Q: What does HSE06 give for a Si atom (bonded to 3 Si at 2.31 to 2.44 Å; 0.0 Å from the defect's centre; 0.8 Å into the Si from the Si/SiO2 interface at the channel's lower face) at a Si dangling bond (backed by three Si) (charge +1; 0.8 Å into the Si from the Si/SiO2 interface at the channel's lower face) in a stack of HfO2 on Si(001) with a nitrided SiO2 interfacial layer (remark: one small model of the interface)?
A: The intrinsic-atomic-orbital (IAO) charge of Si (ground state) is 0.23 e.